## NOClF₄ [I4cm], at 0.5 GPa
HSE06+D3 results
calculated lowest direct band-gap energy E_dir: 3.696 eV

## Kr (krypton) [P6₃/mmc]
r2SCAN+rVV10 results
calculated lowest direct band-gap energy E_dir: 7.975 eV
observed: Kr (solid, Fm-3m): band gap = 11.61 eV